First-principles data

According to DFT-r2SCAN, Nb3Ru4Sn (Pmma) has a nearest-neighbour bond length d(Nb–Ru) of 2.69 Å and a nearest-neighbour bond length d(Ru–Sn) of 2.75 Å.